Crystal & Space group & Case & Functional & Remark & Result \\
\hline
niobium diboride & No. 191 & on the lattice of CrB2 & LDA & - & density of states within about 0.2 eV of the Fermi level 0.212 states/eV per atom; mean Fermi velocity 11.17 10⁵ m/s \\
ZrSeTe & P63mc & - & PBEsol & - & density of states within about 0.2 eV of the Fermi level 0.247 states/eV per atom \\
Ni$_3$CuAl$_4$ & No. 47 & - & PBEsol & - & reflectance at 589 nm 53.38 %; refractive index at 589 nm 3.118; extinction coefficient at 589 nm 3.130; refractive index at 193 nm 1.359; extinction coefficient at 193 nm 2.278 \\
PdSnSe$_3$ & No. 12 & - & r²SCAN & doubtful: it includes the strain energy of another functional's geometry & energy of formation -0.4 eV/atom \\
Sc2H2FBr3 & P3m1 & - & LDA & - & volume 16 Å³/atom \\
FeCo$_4$Ni & No. 191 & - & HSE06 & - & net moment 1.9 μB/atom \\
TiVPtS$_6$ & No. 8 & on the lattice of TiVPtSe6 & r²SCAN+D3(BJ) & - & largest spin moment on one atom 1.251 μB \\
Ti$_3$Sn & No. 221 & +0.8% biaxial strain in the (001) plane & r²SCAN & - & mean Fermi velocity 1.861 10⁵ m/s; energy relative to the unstrained cell 0.746 meV/atom; mean in-plane stress, positive in tension 0.701 GPa \\